| Crystal | Space group | Case | Functional | Remark | Result |
|---|---|---|---|---|---|
| 2H-aluminum nitride | - | tungsten dopant on an aluminum site (W_Al), charge 0, spin 3/2, about Cs symmetry, nucleus: N with 3 Al at 1.87 to 1.89 Å and 1 W at 2.00 Å, 2.0 Å from the atom with the most spin, mean of 2 alike | r2SCAN on HSE06 geometries | the ground state is unsure; in a test radical the isotropic part was over 25% off the all-electron value | ¹⁴N isotropic hyperfine coupling constant 2.01 MHz; axial part b of the ¹⁴N hyperfine interaction (A∥ = a_iso + 2b) 1.25 MHz |
| wurtzite gallium(III) nitride | P63mc | iron dopant on a gallium site next to a scandium dopant on a gallium site (Fe_Ga–Sc_Ga), charge +1, spin 2, about C1 symmetry, nucleus: N with 1 Fe at 1.94 Å and 3 Ga at 1.96 to 1.97 Å, 1.94 Å from the atom with the most spin, mean of 2 alike | HSE06 | - | ¹⁴N isotropic hyperfine coupling constant 7.08 MHz; axial part b of the ¹⁴N hyperfine interaction (A∥ = a_iso + 2b) 1.59 MHz; quadrupolar coupling constant C_Q for nitrogen-14 -0.79 MHz; EFG asymmetry (V_xx − V_yy)/V_zz 0.79; net unpaired spin inside the atomic Voronoi polyhedron 0.162 electrons; s contribution to the site's PAW-sphere spin magnetisation 0.011 electrons |
| hexagonal boron nitride | - | magnesium dopant on a boron site (Mg_B), at the measured lattice, charge 0, spin 1/2, about C1 symmetry, nucleus: N with 2 B at 1.39 to 1.41 Å and 1 Mg at 1.93 Å, 2.72 Å from the atom with the most spin | HSE06 | - | ¹⁴N isotropic hyperfine coupling constant 26.0 MHz; axial part b of the ¹⁴N hyperfine interaction (A∥ = a_iso + 2b) 9.77 MHz; quadrupolar coupling constant C_Q for nitrogen-14 -1.78 MHz; EFG asymmetry (V_xx − V_yy)/V_zz 0.55; net unpaired spin inside the atomic Voronoi polyhedron 0.182 electrons; s contribution to the site's PAW-sphere spin magnetisation 0.011 electrons |